1. Mg3Au4Al2 (C2/m): DFT-r2SCAN ħω_p (intraband, unscreened) 6.79 eV, lowest unscreened intraband plasma energy over electric-field directions 6.28 eV, lowest volume plasmon energy Ep 13.57 eV, −ε′/ε″ (633 nm) 0.88, solar absorptance of an opaque sample 24 %, visible light transmission (VLT) through a 10 nm film 24 %